Calculated properties

1. alpha-quartz SiO2 (space group P3221), C on O's site next to Sn on Si's site, charge -1, spin 1/2, about C1 symmetry, nucleus: Sn with 3 O at 1.96 Å and 1 C at 2.02 Å, part of the defect, 2.02 Å from the atom with the most spin: PBEsol on HSE06 geometries (remark: the isotropic part lacks core polarization) isotropic ¹¹⁹Sn hyperfine coupling a 729 MHz, axial ¹¹⁹Sn hyperfine coupling b (A∥ = a + 2b) -35.2 MHz
2. ZnInGaO4 (space group R3m), Ta on In's site, ordered model, charge +2, no free-carrier scattering, 1e20 defects/cm³: r2SCAN + T-matrix and Boltzmann transport (remark: this method missed its lab check on dopants that give free carriers; the defect's scattering is probably a little low; the real, disordered material conducts heat much less well) lattice thermal conductivity at 300 K (perpendicular to c) 21.6 W/(m K), lattice thermal conductivity at 300 K (along c) 17.2 W/(m K)